Calculated properties

* CoFe₂ [P-3m1], (11-20) surface, film 7.9 angstroms in thickness: r2SCAN+rVV10 (remark: doubtful: it includes the strain energy of another functional's geometry) E_surf 2.99 J/m^2
* BaNb₂O₈Sn [C2/m]: MACE-MPA-0 (machine-learned potential) bulk modulus B 47 GPa
* Cu₂NiTi, thin film exposing the (010) face, slab thickness of about 8 Å, indexed in the ordered cell, Cu atoms nearest the surface replaced with Co: DFT (PBEsol) magnetization M 0.09 μB/atom
* Au₄CaPd₂ [I4/mmm], (101) surface, film 12.7 angstroms in thickness: HSE12s calculated bandgap 0.00 eV
* H₂SSeY₂ [P-3m1], (11-20) surface, film 7.5 angstroms in thickness: HISS conduction band minimum below the vacuum level 2.74 eV
* AlAu₄ScZn₂ [R-3m], neutral Au_{Sc} center, 32-atom supercell, referenced to the pure elements: DFT (PBEsol) formation energy E_f 2.08 eV
* Mg₂Ru₂Sn, thin film exposing the (100) face, slab thickness of about 10 Å, indexed in the ordered cell, Mg atoms nearest the surface replaced with Zn: DFT (r2SCAN) spin polarization P close to the Fermi level 4.85 %, maximum local spin moment 1.342 μ_B
* AgCuSr [I-4m2]: PET-MAD-S 1.6 (machine-learned potential) bulk modulus B 49 GPa
* Al₅Mn [P6₃22], (10-10) surface, film 12.4 angstroms in thickness: DFT (r2SCAN) (remark: doubtful: it includes the strain energy of another functional's geometry) E_surf 1.67 J/m^2
* CrMo₂N₄W [P-6m2], (11-20) surface, film 5.6 angstroms in thickness: DFT (r2SCAN) electron work function 4.37 eV
* Zr6VGa2, (10-10) film, about 13 Å thick (on the ordered crystal's own axes): DFT (PBEsol) electron work function 3.64 eV
* strontium trisulfide (SrS₃), thin film exposing the (100) face, t ≈ 13 Å, outermost S atoms replaced with Te: sX-LDA calculated bandgap 1.63 eV
* BrI₂KSr [Cmcm]: GW (G0W0 from r2SCAN) calculated widest band gap in the vicinity of the Fermi level 5.962 eV, calculated ε(lowest unoccupied) − ε(highest occupied) 5.962 eV
* Ge₈MoRu₆W [R3]: hybrid DFT (HSE06) (remark: doubtful: it includes the strain energy of another functional's geometry) E_f -0.28 eV/atom
* PbCd5S3Se3 [Cm]: DFT (r2SCAN) length of lattice vector a 15.55 angstrom, cell length b 4.307 angstrom, length of lattice vector c 10.39 angstrom
* nickel(II) telluride (NiTe) [R3m], P_{Te} center, on 1 of 15 sublattice sites: DFT (PBEsol) electronic DOS in a window of about ±0.4 eV centered on the Fermi energy 0.519 states/eV per atom
* Al₂C [P-3m1], (11-20) surface, film 4.6 angstroms in thickness: DFT (r2SCAN) mean nearest-neighbor separation 1.992 angstrom, slab thickness d between the centres of the outermost atoms 3.092 angstrom, shortest interatomic distance d_min 1.974 angstrom
* Mo₃Re₂S₇Te₃ [Cm], 2D sheet, 2 monolayers: DFT (r2SCAN) electronic DOS in a window of about ±0.2 eV centered on the Fermi energy 0.158 states/eV per atom
* CCrN₃Ti₃ [R3m], Sn_{Ti} center (site 1 of 3), with 16.7% tin: hybrid DFT (HSE06) cell spin magnetic moment 5.016 μ_B, maximum local spin moment 2.493 μ_B
* Cu5In [Cmmm], (100) surface, 3.8 Å film: DFT (PBEsol) electron work function 4.45 eV
* Ag₂AsS₄Tl [I222], (100) surface, film 10.0 angstroms in thickness: rSCAN (remark: doubtful: the cells may differ in a second way, such as a distortion that only some of them made, so their differences needn't come from the stated change) ionization potential (IP) 5.42 eV
* AlVW [P3m1], (11-20) surface, film 6.5 angstroms in thickness: MS0 (remark: doubtful: it includes the strain energy of another functional's geometry) E_surf 2.73 J/m^2
* Bi₄Hf₅ [I4/m], neutral V_{Hf} center (13-fold site), bismuth-rich, 27 atoms/cell: DFT (r2SCAN) formation energy E_f 1.00 eV
* Pd4NiPt [P1]: DFT (PBEsol) volume 14.1 Å3/atom